At the DFT-PBEsol level, LaPtCuGa in R3m shows an intrinsic resistivity at 300 K of 30 uOhm cm.